{"formula": "hexagonal C4NaY7", "sg": "P-6m2", "xc": "r²SCAN", "remark": "the magnetic order is undecided", "maximum magnetic moment on an individual atom [μ_B]": 0.12, "net magnetization [T]": 0.01, "Fermi-level spin polarization magnitude [%]": 55}
{"formula": "monoclinic ordered ZrGe0.125Si0.875", "sg": "Cm", "xc": "r²SCAN", "net spin moment [μB/atom]": 0.0}
{"formula": "tetragonal pentaniobium trisilicide", "sg": "I4/mcm", "case": "(111) face", "xc": "r²SCAN", "vacuum work function [eV]": 4.1}
{"formula": "orthorhombic KLi2P", "sg": "Pmmn", "case": "(010) face", "xc": "r²SCAN", "γ_surf [J/m^2]": 0.5}
{"formula": "Hf2Fe3Si", "sg": "P63/mmc", "xc": "PBEsol", "density [g/cm³]": 11.26, "energy above the convex hull of competing phases [meV per atom]": -23, "N(EF) [per eV per atom]": 0.52}
{"formula": "triclinic CdI2Se3", "sg": "P-1", "case": "(11-2) face", "xc": "r²SCAN", "γ_surf [J/m^2]": 0.1}
{"formula": "monoclinic Li2NdPrTe4", "sg": "P2/m", "xc": "r²SCAN", "E_f [eV per atom]": -1.5}
{"formula": "tetragonal Al8F25", "sg": "P-42m", "xc": "r²SCAN", "net spin moment [μB/atom]": 0.0}
{"formula": "SrCuInS3", "sg": "Cmcm", "case": "elements: metals", "xc": "r2SCAN+rVV10", "formation energy of the most stable exchange antisite pair [eV]": 1.13}
{"formula": "rhombohedral SbSnY2", "sg": "R-3m", "xc": "r²SCAN", "E_f [eV per atom]": -1.0}
{"formula": "HgIn2SnS6", "sg": "I41/amd", "xc": "r2SCAN+rVV10", "E_f [eV per atom]": -0.6}
{"formula": "Ca3MgSnTe5", "sg": "R3m", "xc": "r2SCAN+rVV10", "E_f [eV per atom]": -1.4}
{"formula": "tetragonal CuRh2Ti", "sg": "P42/mmc", "xc": "r²SCAN", "atomic volume [Å3/atom]": 13}
{"formula": "Li3Sb4O12", "sg": "P-1", "xc": "r2SCAN+rVV10", "bulk elastic modulus [GPa]": 90}
{"formula": "monoclinic Ge2Li2Mg3Se8", "sg": "P21/m", "xc": "HSE06", "theoretical bandgap [eV]": 2.1}
{"formula": "(CO2)(TeF6)", "sg": "Cmmm", "xc": "r2SCAN+rVV10", "density [g/cm³]": 3.41, "energy above the convex hull of competing phases [meV per atom]": 9, "atomisation energy per atom [eV per atom]": 4.08}
{"formula": "monoclinic O6Pb2TaY", "sg": "C2/c", "xc": "r²SCAN", "theoretical bandgap [eV]": 3.1}
{"formula": "orthorhombic GeHf", "sg": "Pnma", "case": "(001) face", "xc": "r²SCAN", "γ_surf [J/m^2]": 1.3}
{"formula": "hexagonal C2Nb4Zn", "sg": "P63/mmc", "case": "neutral point defect V_C, C-rich conditions", "xc": "r²SCAN", "defect formation energy [eV]": 3.2}
{"formula": "rhombohedral cadmium tin nitride", "sg": "R-3m", "xc": "r2SCAN+rVV10", "theoretical bandgap [eV]": 0.4}
{"formula": "RbSiH2F3", "sg": "R3m", "xc": "r2SCAN+rVV10", "shear modulus [GPa]": 5, "elastic modulus [GPa]": 13}
{"formula": "Ni3Te4", "sg": "P-3m1", "xc": "r²SCAN", "E_f [eV per atom]": -0.2}
{"formula": "Hf8Cd2Al2N5", "sg": "P-3m1", "xc": "r²SCAN", "density [g/cm³]": 11.41, "energy above the convex hull of competing phases [meV per atom]": 48, "atomisation energy per atom [eV per atom]": 6.17, "N(EF) [per eV per atom]": 0.41}
{"formula": "trigonal As8B9Ge4N9Si4", "sg": "P3m1", "xc": "HSE06", "theoretical bandgap [eV]": 2.0}